{"compound": "a-InGaZnO4", "system": "O atom (bonded to 2 In and 1 Ga; 3.68 Å from the defect) at an O vacancy holding two H (charge +2; as one H on metal and a hydroxyl; the missing O was bonded to 2 In, 1 Ga and 1 Zn; nearest metals Ga at 2.0 Å, In at 2.2 Å, Zn at 2.5 Å, In at 2.5 Å and Zn at 3.2 Å)", "method": "LAK on r2SCAN geometries", "remark": "such values missed their lab check; a learned potential made the glass", "NQCC C_Q for ¹⁷O [MHz]": 4.30}